DFT results

* monoclinic InGaAlSb3 (space group Cm, No. 8): PBE mean electron mass 0.03 m_e
* rhombohedral YAlN2 (space group R-3m, No. 166): PBE mean electron mass 0.32 m_e
* rhombohedral SbFeO3 (space group R3c, No. 161): PBE (remark: doubtful) mean electron mass 4.08 m_e
* pyrite-type CdSe2, (001)-plane biaxial strain: +1%: PBEsol mean electron mass 0.39 m_e
* orthorhombic Rb2SnAs2 (space group Ibam, No. 72), lattice fixed to that of Cs2SnAs2: SCAN mean electron mass 0.18 m_e
* trigonal Mg3CdZn2Se6 (space group P3m1, No. 156): PBEsol mean electron mass 0.12 m_e
* orthorhombic bismuth antimonate (space group Cmmm, No. 65), (001)-plane biaxial strain: -0.8%: r2SCAN+SOC mean electron mass 0.37 m_e
* tetragonal Hf2ZrTiO8 (space group I-4, No. 82), (100)-plane biaxial strain: +2.4%, cell clamped out of plane: r2SCAN+D3(BJ) (remark: doubtful) mean electron mass 2.90 m_e
* CaSrZr2O6 (space group Pmm2): r2SCAN+rVV10 mean electron mass 0.68 m_e
* zincblende magnesium telluride: PBEsol mean electron mass 0.17 m_e
* orthorhombic BaTeF6 (space group Fdd2, No. 43): r2SCAN mean electron mass 3.73 m_e
* Li2HfF6 (space group P-31m): PBE (remark: doubtful) mean electron mass 3.86 m_e
* monoclinic Sn2HfGeN4 (space group Cm, No. 8), uniaxially strained by +2.25% along [100], zero transverse strain: PBE mean electron mass 0.53 m_e
* monoclinic RbK5Cl6 (space group C2/m, No. 12): PBEsol mean electron mass 0.43 m_e
* antifluorite lithium oxide: PBE mean electron mass 0.52 m_e
* monoclinic ordered Sn0.5Ge0.5Te (space group C2/m, No. 12), (100)-plane biaxial strain: +1.5%, cell clamped out of plane: PBE (remark: doubtful: the gap is so narrow that the bands may be inverted) mean electron mass 0.12 m_e